At the GFN1-xTB (tight binding) level, γ-CuBr (F-43m) (+2% biaxial strain in the (111) plane, other dimensions held) shows an E_strained − E_unstrained of 6.651 meV per atom and an average in-plane stress (tensile positive) of 2.086 GPa.

At the PBEsol level, CaCo2Zn9 (P6/mmm) (biaxially strained by -3.6% in the (0001) plane) shows an E_strained − E_unstrained of 16.22 meV per atom and an average in-plane stress (tensile positive) of -4.015 GPa.